- orthorhombic Ag2GeTeS2 (Imm2, #44): TASK calculated band gap 0.84 eV